When Mg<sub>2</sub>Zn<sub>5</sub>Te<sub>7</sub> in R3m is calculated with HSE, the theoretical minimum vertical band gap is 2.319 eV.
We ran HSE on B2PAs in Pmc21 (+2.4% biaxial strain in the (001) plane, other dimensions held) and found that its theoretical minimum vertical band gap is 1.675 eV, its elastic strain energy is 19.13 meV per atom and its average in-plane stress (tensile positive) is 9.667 GPa.